DFT results

MACE-MPA-0 (machine-learned potential) gives Zr₂MnIr₂NiAl₂ (#42) a ΔEf of -0.66 eV atom⁻¹.
DFT-PBEsol gives Sr6SnO8 (Fm-3m) a mean atomic volume of 17.2 Å³ per atom.